Simulation summary

r²SCAN+D3(BJ) run on C5H5Br2N in Pca21, no. 29, at 1.5 gigapascals finished: lowest zone-center optical phonon frequency (negative if imaginary) = 18.88 cm⁻¹